surface of dried amorphous SiO2, with exposed Si atoms under strain and 1.4 free OH per square nanometre, surface O atom (bonded to Si, and to Ta of the adsorbate; 0.5 Å below the adsorbate-free surface's top heavy atom) beside reacted Ta(NMe2)5 (split into C8H24N4Ta (on O) and C2H6N (on Si)), coverage 0.69 per nm²; HSE06 ΔSCF on r²SCAN+rVV10 geometries (remark: its lab check passed, but had no case like this; one small patch, and a learned potential made the glass; the surface is metastable, as it has a lower form; other products may be lower); oxygen 1s ionisation energy referred to the adsorbate-free surface's vacuum level after calibration against a single measured line 535.93 eV; ΔBE(O 1s) vs. the substrate peak -2.23 eV